DFT results

[GW (G0W0@r²SCAN)] HfVO4 (P2/c): computed E_g = 1.8 eV
[DFT (r2SCAN)] Cs2 F6 K1 Mg1 (Fm3̄m, cubic): total magnetic moment per atom = 0.0 μB/atom
[hybrid DFT (HSE06)] Gd1 La15 O24 (C2, monoclinic): computed E_g = 5.0 eV
[r²SCAN+U+rVV10] Fe₂(C₂O₄)(HPO₄)₂·2H₂O (P1̄, triclinic): stiffness coefficient c45 = 3.2 GPa, stiffness coefficient c46 = -8.1 GPa, stiffness coefficient c56 = 4.9 GPa